Within r2SCAN+rVV10, the reaction O-La(iPrCp)2* + H2O → O-La(iPrCp)(OH)* + iPrCpH (co-reactant's ligand exchange; following O-H* + La(iPrCp)3 → O-La(iPrCp)2* + iPrCpH; the grafted La is bonded to one O and two OH of the surface) on hydroxylated hexagonal La2O3(0001), with 10.0 OH per nm² (1.20 nm² cell) is found to have a transition-state Bader charge of the reacting La atom of 2.04 e, a transition-state Bader charge of the reacting O atom of -1.22 e and a transition-state Bader charge of the reacting H atom of 0.38 e.

The ligand transfer F* + CF3COOH → CF3COO* + HF, which hands CF3COO to a top La atom (originally bonded to 9 F) on (0001) LaF3 surface (1.33 nm² surface cell) was studied in r2SCAN+rVV10 (remark: the saddle covers only part of the step; the saddle may be that of another motion), where its transition-state Bader charge of the reacting La atom equals 2.39 e, its transition-state Bader charge of the reacting F atom equals -0.76 e and its transition-state Bader charge of the reacting H atom equals 0.73 e.